First-principles data

Crystal  Symmetry  Method  Result
Re-Fe-Os compound Re4FeOs3  P-6m2  r²SCAN  density 20.28 g/cc; energy relative to competing phases 86 meV atom⁻¹; E_coh 7.39 eV atom⁻¹; DOS at the Fermi level 0.60 per eV per atom
indium gallium selenide InGaSe3  C2/m  r²SCAN+rVV10  density 5.60 g/cc; energy relative to competing phases 52 meV atom⁻¹; E_coh 3.40 eV atom⁻¹
barium platinum iridium oxide Ba2PtIrO6  P-3m1  PBEsol  density 8.43 g/cc; energy relative to competing phases 86 meV atom⁻¹; DOS at the Fermi level 0.74 per eV per atom
tungsten iron germanide WFeGe  F-43m  r²SCAN+rVV10  density 11.97 g/cc; energy relative to competing phases 75 meV atom⁻¹; E_coh 5.76 eV atom⁻¹